Simulation summary

Task: estimate the r2SCAN result for Cu replacing Ni (site 3 of 4) in tetragonal Ga1 Ni9 Sc2 in P4/mmm (1 in every 36 substituted).
Answer: spin polarization P close to the Fermi level -49.58 %

Q: What does HSE06 give for In replacing Ga (2-fold site) in tetragonal Fe1 Ga5 in I4/mcm (1 in every 20 substituted) (remark: doubtful)?
A: The spin polarization P close to the Fermi level is -29.47 %, the total spin magnetic moment of the cell is 9.141 μ_B and the maximum site-projected spin moment is 2.719 μ_B.

Task: estimate the r2SCAN result for a neutral Ni-on-Cu antisite in PtNiCu2 in I4/mmm (32-atom cell).
Answer: spin polarization P close to the Fermi level -4.03 % and maximum site-projected spin moment 0.857 μ_B

Task: estimate the LDA result for the (10-10) hexagonal Al6 Mn1 Si2 surface in P-62m (5.9 Å thick film) (remark: doubtful).
Answer: spin polarization P close to the Fermi level 2.94 %

Task: estimate the r2SCAN result for the (11-20) trigonal Ag1 Mn1 Se2 surface in P-3m1 (3.8 Å thick film).
Answer: spin polarization P close to the Fermi level 93.13 % and maximum site-projected spin moment 4.041 μ_B

Q: What does r2SCAN give for the (10-11) rhombohedral Co2 Ir3 surface in R-3m (4.6 Å thick film)?
A: The spin polarization P close to the Fermi level is -10.04 % and the maximum site-projected spin moment is 2.231 μ_B.

Q: What does PBEsol give for a neutral Cu-on-Ni antisite in NiCu in P63/mmc (36-atom cell)?
A: The spin polarization P close to the Fermi level is -16.00 % and the maximum site-projected spin moment is 0.216 μ_B.

Task: estimate the r²SCAN+rVV10 result for the (110) surface of MnRu2Sn in Fm-3m (6.5 Å film) (remark: not the ground state; doubtful).
Answer: spin polarization P close to the Fermi level 27.50 %